[r2SCAN molecular dynamics] rearranged form of bare β-Ga2O3(010), then modified (O replaced by 2 F: 0.7 per nm²), recoil ejection of GaF from the surface, kick along the outward normal to the group GaF as a whole with ligands that it shared with its neighbours, which has 3 Ga-O and 1 F-Ga bonds to the surface and whose Ga lies 0.53 Å below the highest atom, 1.37 nm² cell at 0 K, one trajectory after a recoil of 16.23 eV: sphere-integrated magnetic moment on the GaF fragment after 87.95 fs = 0.22 Bohr magnetons, sphere-integrated magnetic moment on the GaF fragment after 106.66 fs = 0.10 Bohr magnetons, sphere-integrated magnetic moment on the GaF fragment after 123.94 fs = 0.03 Bohr magnetons
[r2SCAN+rVV10] hydroxylated bixbyite Y2O3(111) surface with 3.1 bridging OH/nm², band of the skeletal bend at Mo bonded to Cl and three O (mixed with the skeletal bend at Y bonded to six O; Y-O stretch of O bonded to Mo and Y; 2 modes per cell) at the reacting site after the step O-H* + MoO2Cl2 → O-MoO2Cl* + HCl, supercell cross-section 1.9 nm² (remark: such values missed their lab check in r2SCAN+rVV10; the product may have lower forms): lowest harmonic normal-mode frequency within the band = 330 1/cm, harmonic wave number of the uppermost mode in the band = 336 1/cm
[r2SCAN ΔSCF on HSE06 geometries] orthorhombic Hf0.5Zr0.5O2(100)/amorphous SiO2 stack, O atom (bonded to 1 Si at 1.62 Å, 1 Zr at 2.17 Å and 1 Hf at 2.45 Å; 2.9 Å from the defect's centre; 0.2 Å into the amorphous SiO2 from the interface) at an O vacancy with added Cl (charge +1; 0.6 Å into the orthorhombic Hf0.5Zr0.5O2 from the interface) in a stack (remark: atoms' shifts narrowly missed their lab check; one small model of the interface; the alloy is an ordered stand-in): ΔE_B(O 1s) relative to the same atom in the defect-free system = 0.08 eV
[PBEsol ΔSCF on r2SCAN+rVV10 geometries] bare Pt(111), Si atom (in SiH; bonded to H, and to 3 Pt of the surface) of reacted SiH2I2 (split into SiH (on Pt), H (on Pt) and 2 × I (on Pt)), coverage 0.94 per nm² (remark: not checked against measurements; other products may be lower): E_B(Si 2p3/2) + Φ(adsorbate-free surface) − E_B(Si 2p3/2, Si bonded to 2 H and 2 I in SiH2I2 gas) = -2.40 eV
[hybrid DFT (HSE06)] bixbyite In2O3 (Ia-3), Rh on In's site, on the In site with 6 O neighbours at a mean 2.18 Å, net spin 2 μB at charge +2 and 1 μB at charge +1 (remark: such values missed their lab check): relaxation energy in charge state +2, from the equilibrium geometry of charge state +1 = 0.68 eV, Huang-Rhys parameter for charge state +2, from the relaxed geometry of charge state +1 = 16, effective vibrational energy ħΩ of the charge +2 state along the +2/+1 configuration coordinate = 34 meV, relaxation energy in charge state +1, from the equilibrium geometry of charge state +2 = 0.84 eV, Huang-Rhys parameter for charge state +1, from the relaxed geometry of charge state +2 = 20, effective vibrational energy ħΩ of the charge +1 state along the +2/+1 configuration coordinate = 36 meV
[TASK on r2SCAN+rVV10 geometries] γ-InSe (R3m) with 3.12 at.% of the Se sublattice occupied by As (5.3×10^20 cm^-3), layered bulk, q = 0 dopants in a periodic supercell, site adjacent to 3 In on the −z side of its layer, cell fixed at the host r2SCAN+rVV10 lattice, dopant site 3m, spin-orbit coupling not included (remark: not checked against measurements; another form is close in energy, and other methods may prefer it): ε_v − ε_F for the undoped host with a jellium background at matched hole concentration = 0.324 eV
[DLPNO-CCSD(T)/CBS//B3LYP-D4 plus ωB97M-V/SMD solvation] aqueous reaction H2O + C6H10O3Si2 (SMILES O[Si](O)(O[SiH3])c1ccccc1) → SiH3(OH) + C6H8O3Si (SMILES O[Si](O)(O)c1ccccc1), 1 molar in pure water, molecules treated as undissociated, explicit solvent omitted (remark: checked against only a few measurements): ΔG at 25 °C = 7.6 kJ mol⁻¹
[rev-vdW-DF2] dissociation of adsorbed Si2H6 into SiH3SiH2* and H* on Si-terminated WSi2(112) (tetragonal phase) bearing 9.6 CO per nm², cell cross-section 1.24 nm^2 (remark: this method missed its lab check on clean surfaces' barriers; the layer has a lower arrangement that the search missed; the surface itself rearranges; counts from the reactant's rearranged layer; the search may have missed a lower arrangement of the layer; may include a further rebuilding of the surface; the layer is metastable; the top lies below the separated reactants or products): E_TS − E(gas-phase reactant) = 0.58 eV, coverage-induced shift of the transition-state energy from its clean-surface value, both relative to the gas phase = 0.69 eV